{"formula": "MoNpO6Sr2", "sg": "#14", "xc": "r²SCAN+U", "absolute value of the spin moment μ_S at the Np site (SOC included) [Bohr magnetons]": 1.83, "absolute value of the spin moment μ_S at the Mo site (SOC included) [Bohr magnetons]": 1.67, "net μ_spin (SOC) [μB per formula unit]": 4.88}
{"formula": "Cr4AuGaC2", "sg": "P-6m2", "xc": "r²SCAN", "absolute value of the spin moment μ_S at the Cr site (SOC included) [Bohr magnetons]": 1.94, "net μ_spin (SOC) [μB per formula unit]": 0.32}
{"formula": "MgCm2IrO6", "sg": "#14", "xc": "r²SCAN", "Cm-site μ_spin magnitude (incl. SO coupling) [Bohr magnetons]": 6.17, "absolute value of the spin moment μ_S at the Ir site (SOC included) [Bohr magnetons]": 0.33, "net μ_spin (SOC) [μB per formula unit]": 12.81}
{"formula": "Sr2BiOsO6", "sg": "C2/m", "xc": "r²SCAN", "absolute value of the spin moment μ_S at the Os site (SOC included) [Bohr magnetons]": 1.31}
{"formula": "AgCuO5Pu", "sg": "#15", "xc": "r²SCAN+U", "absolute value of the spin moment μ_S at the Cu site (SOC included) [Bohr magnetons]": 0.61, "absolute value of the spin moment μ_S at the Pu site (SOC included) [Bohr magnetons]": 1.08}
{"formula": "F6ReTl", "sg": "#12", "xc": "r²SCAN", "absolute value of the spin moment μ_S at the Re site (SOC included) [Bohr magnetons]": 0.88, "net μ_spin (SOC) [μB per formula unit]": 1.94}
{"formula": "Na3O4Pu", "sg": "#65", "xc": "r²SCAN+U", "absolute value of the spin moment μ_S at the Pu site (SOC included) [Bohr magnetons]": 2.52}
{"formula": "La6O12Pu", "sg": "#148", "xc": "r²SCAN", "absolute value of the spin moment μ_S at the Pu site (SOC included) [Bohr magnetons]": 1.90, "net μ_spin (SOC) [μB per formula unit]": 1.87}
{"formula": "NaNp2PdS4", "sg": "#63", "xc": "r²SCAN", "absolute value of the spin moment μ_S at the Pd site (SOC included) [Bohr magnetons]": 0.13, "absolute value of the spin moment μ_S at the Np site (SOC included) [Bohr magnetons]": 3.21, "net μ_spin (SOC) [μB per formula unit]": 6.75}
{"formula": "Ce3MnS8Tl4", "sg": "#166", "xc": "r²SCAN+rVV10", "absolute value of the spin moment μ_S at the Ce site (SOC included) [Bohr magnetons]": 0.70, "absolute value of the spin moment μ_S at the Mn site (SOC included) [Bohr magnetons]": 4.44}
{"formula": "Na3PuTe6Ti2", "sg": "#12", "xc": "r²SCAN+rVV10", "absolute value of the spin moment μ_S at the Pu site (SOC included) [Bohr magnetons]": 4.71, "absolute value of the spin moment μ_S at the Ti site (SOC included) [Bohr magnetons]": 1.01, "net μ_spin (SOC) [μB per formula unit]": 6.87}
{"formula": "Li2NaS4U", "sg": "#119", "xc": "r²SCAN", "absolute value of the spin moment μ_S at the U site (SOC included) [Bohr magnetons]": 1.07}
{"formula": "CaGe2O7Pu", "sg": "#5", "xc": "r²SCAN+U", "absolute value of the spin moment μ_S at the Pu site (SOC included) [Bohr magnetons]": 3.37, "net μ_spin (SOC) [μB per formula unit]": 3.85}
{"formula": "Cr6P4U", "sg": "#187", "xc": "r²SCAN", "absolute value of the spin moment μ_S at the U site (SOC included) [Bohr magnetons]": 1.89}
{"formula": "Ir2O12Sr6Zn", "sg": "#12", "xc": "r²SCAN", "absolute value of the spin moment μ_S at the Ir site (SOC included) [Bohr magnetons]": 0.69}
{"formula": "Mn4RhTa", "sg": "#216", "xc": "r²SCAN", "absolute value of the spin moment μ_S at the Mn site (SOC included) [Bohr magnetons]": 2.95, "absolute value of the spin moment μ_S at the Rh site (SOC included) [Bohr magnetons]": 0.30}